First-principles data

Crystal; Case; Method; Remark; net atomic charge of F from Bader analysis [e]
interstitial F in a stack of amorphous Al2O3 between Ru(0001) electrodes; 3.5 Å inside the electrode from interface 2, 10.5×10¹³ per cm²; LAK; one site in one model; -0.71